First-principles data

- In0.625Ga0.375As0.4375P0.5625/In0.5625Al0.4375As0.9375P0.0625 interface grown on InP(001): HSE06+SOC conduction-band edge of the second layer above that of the first layer 0.265 eV, valence-band edge of the first layer above that of the second layer 0.069 eV, calculated E_g(first layer) 1.007 eV, calculated E_g(second layer) 1.341 eV